amorphous InGaZnO4 (cooled at 3 K/ps), O atom (bonded to 1 In, 1 Ga and 1 Zn at 1.86 to 2.05 Å), defect-free, quenched sample 5 by HSE06 on r2SCAN geometries (remark: such values missed their lab check; a learned potential made the glass) → quadrupole coupling C_Q of ¹⁷O 4.75 MHz
magnesium-doped cubic rocksalt Al0.67Sc0.33N (12.5% of cation sites) with a compensating nitrogen deficiency of 4.17% of the N sites, stress-free, one quasi-random Al26Sc16Mg6N46 cell by HSE06 on r2SCAN+rVV10 geometries (remark: the same calculation in r2SCAN+rVV10 missed its lab check) → energy relative to the wurtzite phase 17.8 meV per formula unit
amorphous In-Zn oxide (In:Zn = 2:1), O atom (bonded to 3 In and 1 Zn; 2.77 Å from the defect) at interstitial H (charge +1; as a hydroxyl; nearest metals Zn at 2.7 Å, In at 2.7 Å, In at 2.9 Å, Zn at 3.0 Å and In at 3.2 Å) by HSE06 on r2SCAN geometries (remark: such values missed their lab check; a learned potential made the glass) → quadrupole coupling C_Q of ¹⁷O 3.97 MHz
sinoite (N2OSi2), N on the O site, charge 0, spin 1/2, about Cs symmetry, nucleus: Si with 4 N at 1.70 to 1.72 Å, 1.7 Å from the atom with the most spin, mean of 2 alike by PBEsol on HSE06 geometries (remark: the isotropic part lacks core polarization) → isotropic ²⁹Si hyperfine coupling a 25.9 MHz, axial ²⁹Si hyperfine coupling b (A∥ = a + 2b) -1.00 MHz
α-quartz O2Si (P3_221), Cu-on-Si substitution by HSE06 hybrid DFT → distance from the Cu atom to its nearest neighbour, O (charge +1) 1.74 Å, displacement of the Cu atom from the lattice site (charge +1) 0.21 Å, distance from the Cu atom to its nearest neighbour, O (charge 0) 1.78 Å, displacement of the Cu atom from the lattice site (charge 0) 0.05 Å, distance from the Cu atom to its nearest neighbour, O (charge -1) 1.81 Å, displacement of the Cu atom from the lattice site (charge -1) 0.20 Å
amorphous HfO2 surface bearing 6.7 OH groups per nm², reaction O-H* + HfCpCl3 → O-HfCl3* + CpH (HfCpCl3 = trichloro(cyclopentadienyl)hafnium) at a full inhibitor layer of bis(dimethylamino)dimethylsilane (bound by SiMe2(NMe2)2 + H* → SiC4H12N* + C2H7N; 1.7 per nm²), 1.19 nm² cell, gas at 10 Pa by transition-state theory on ωB97M-V//r2SCAN+rVV10 (remark: not checked against measurements; one patch of a glass that a learned potential made; with estimated vibrations) → log10 of the rate constant of the reaction from the adsorbed state in s⁻¹ (250 °C) 0.6
Si(100)-(2×1), with one OH and one H on each dimer, and every OH on the same side of the row, reaction O-H* + GaMe3 → O-GaMe2* + CH4 (first ligand exchange), 1.18 nm² cell by transition-state theory on rev-vdW-DF2//r2SCAN+rVV10 (remark: r2SCAN+rVV10 missed its lab check on barriers) → log10 of the rate of crossing the barrier in s⁻¹ (from the gas at 1 Torr, per free site, 100 °C) 0.1, log10 of the rate of crossing the barrier in s⁻¹ (from the gas at 1 Torr, per free site, 200 °C) 0.1, log10 of the rate of crossing the barrier in s⁻¹ (from the gas at 1 Torr, per free site, 300 °C) 0.1, log10 of the rate of crossing the barrier in s⁻¹ (from the gas at 1 Torr, per free site, 400 °C) 0.2, log10 of the rate constant of crossing the barrier in s⁻¹ (from the adsorbed state, 100 °C) 3.8, log10 of the rate constant of crossing the barrier in s⁻¹ (from the adsorbed state, 200 °C) 5.7
Si2V (P6_222), 0.2 at.% excess Si by PBEsol + transition-state theory with r2SCAN vibrations (remark: the same calculation in r2SCAN missed its lab check on diffusion in compounds; leaves out a mechanism that could be faster; a lower path may exist) → Arrhenius activation energy at 300 °C of the net-transport (not tracer) diffusivity of Si (in the basal plane) 3.83 eV, log10 of the net-transport (not tracer) diffusivity of Si in cm²/s at 100 °C (in the basal plane) -51.4, log10 of the net-transport (not tracer) diffusivity of Si in cm²/s at 300 °C (in the basal plane) -33.4, log10 of the net-transport (not tracer) diffusivity of Si in cm²/s at 400 °C (in the basal plane) -28.3
an isolated pair of neutral Ta and W atoms, lowest electronic state found, spin-unrestricted by scalar-relativistic r2SCAN (remark: spin-contaminated, so the true ground state's may differ) → net number of unpaired spins (0.45 Å apart) 1, net number of unpaired spins (0.5 Å apart) 1, net number of unpaired spins (2 Å apart) 1
amorphous indium gallium zinc oxide with an atomic ratio of In:Ga:Zn = 5:1:6, O atom (bonded to 2 In and 2 Zn; 2.93 Å from the defect) at an O vacancy holding one H (charge +1; as H on metal; the missing O was bonded to 1 In and 3 Zn; nearest metals Zn at 1.8 Å, In at 2.1 Å, Zn at 2.4 Å, Zn at 2.4 Å and In at 3.6 Å) by r2SCAN meta-GGA (remark: not checked against measurements; a learned potential made the glass; without the cell's charged background, about 0.2 eV higher per unit of positive charge; with the core hole its sign may differ) → initial-state O 1s binding-energy shift (relative to its element's mean in the defect-free film) -0.15 eV, initial-state O 1s binding-energy shift (relative to the same atom without the defect) 0.00 eV
clean Co(0001), reaction HfCl4 → HfCl3* + Cl* at a full inhibitor layer of ethanol (bound by EtOH → C2H5O* + ½ H2; 5.4 per nm²), 1.47 nm² cell by rev-vdW-DF2//r2SCAN+rVV10 (remark: not checked against measurements; the inhibitors move aside, over an unknown barrier; the top may be a constrained point on the way into the layer) → transition-state energy (relative to the separated reactants) 0.23 eV, shift of the transition-state energy by the inhibitor (inhibited less uninhibited surface, each at its best site) 1.97 eV
gas-phase dissociative ionization e⁻ + In(iPr)3 → In(iPr)2 + iPr⁺ + 2 e⁻ by ωB97M-V//ωB97X-D3(BJ) (remark: not checked against measurements) → thermochemical threshold energy at 0 K 9.47 eV
reaction Rh(acac)(cod)* → Rh(acac)* + cod* on Rh(111) precovered with 2.5 CH3 per nm², 1.57 nm² cell, acac: acetylacetonate, cod: 1,5-cyclooctadiene by r2SCAN+rVV10//rev-vdW-DF2 (remark: the same calculation in rev-vdW-DF2 missed its lab check on clean surfaces' barriers; the search may have missed a lower arrangement of the layer; DFT didn't follow the whole path; the slab's lower magnetic state isn't used) → energy of the transition state relative to the gas-phase reactant -1.26 eV
O-deficient site (V_O) with added N close to the a-Al2O3/a-In3GaZn2O8 interface, 6.7 Å into the amorphous In3GaZn2O8 from interface 2 by r2SCAN meta-GGA (remark: one site in one model; the defect moves or rebonds away from this site; a lower structure may be missing; includes a wider rearrangement of the stack; an unsure charge correction; not checked against measurements) → passivation reaction energy (negative if exothermic) exchanging atoms with N2 molecules (Fermi level at mid-gap of amorphous In3GaZn2O8) 3.29 eV, passivation reaction energy (negative if exothermic) from NH3, releasing 3/2 H2 (Fermi level at mid-gap of amorphous In3GaZn2O8) 4.28 eV
(0001)-oriented α-Al2O3 with a hydroxylated surface (15.3 bridging OH sites/nm²), ordered monolayer of the aminosilane C14H16F17NSi (O-H* + R-SiMe2(NMe2) → O-SiMe2R* + HNMe2, R = 1H,1H,2H,2H-perfluorodecyl), 2.04 molecules per nm², 2 per cell by rev-vdW-DF2 (remark: not checked against measurements) → reaction energy per molecule (from the uncoated surface and the gas, negative if favourable) -0.98 eV, reaction energy per area (from the uncoated surface and the gas, negative if favourable) -2.0 eV/nm²
gas-phase electron–PH2 collision process yielding the PH⁺ fragment ion, a neutral H atom and 2 free electrons by ωB97M-V//ωB97X-D3(BJ) (remark: not checked against measurements) → thermochemical threshold energy at 0 K 13.27 eV